According to DFT (PBEsol), Sn₄PbHgSe₆ (C2/m, #12) has a formation energy of -0.39 eV per atom.

According to PET-OMat-S (machine-learned potential), Mn₇Sn (Fm3̄m, #225) has a formation energy of 0.14 eV per atom.

According to r2SCAN meta-GGA, PbAu₂SiSe₄ (I222, #23) has a formation energy of -0.36 eV per atom.

According to DFT (PBEsol), ZnBe2S2Se (C222) has a formation energy of -0.66 eV per atom.

According to MS0, In₂NBi (P4/nmm, #129) (remark: doubtful: it includes the strain energy of another functional's geometry) has a formation energy of 0.34 eV per atom.

At the RPA@r²SCAN level, LaW₂Si₂C (P4/mmm, #123) shows a formation energy of -0.38 eV per atom.

At the DFT (PBEsol) level, SrLuCuS₂Se (Cmcm, #63) shows a formation energy of -1.65 eV per atom.

According to MACE-MPA-0 (machine-learned potential), Au₄CuSn₄ (I4̄2m, #121) has a formation energy of -0.11 eV per atom.

At the r2SCAN meta-GGA level, Na₂LiMoO₃F₃ (R3, #146) shows a formation energy of -2.69 eV per atom.

According to SCAN, CaSiN₂ (calcium silicon nitride) (P4/nmm, #129) (remark: doubtful: it includes the strain energy of another functional's geometry) has a formation energy of -1.15 eV per atom.

According to r²SCAN+D3(BJ), 1T-TaSe2 (P-3m1) has a formation energy of -0.90 eV per atom.

According to r2SCAN meta-GGA, Ag₁₂Ga₃Au (Fmm2, #42) has a formation energy of -0.01 eV per atom.

According to LAK, ZrFeCo₄ (F4̄3m, #216) (remark: doubtful: it includes the strain energy of another functional's geometry) has a formation energy of -0.11 eV per atom.

According to LAK, NbPt₅Cu₂ (I4/mmm, #139) (remark: doubtful: it includes the strain energy of another functional's geometry) has a formation energy of -0.43 eV per atom.

According to r2SCAN meta-GGA, Ru₃Ni₃GeSi₅ (P4mm, #99) has a formation energy of -0.39 eV per atom.

At the PBEsol+D3(BJ) level, dehydroxylated pyrophyllite (Al₂Si₄O₁₁) (P1̄, #2) (remark: doubtful: it includes the strain energy of another functional's geometry) shows a formation energy of -2.82 eV per atom.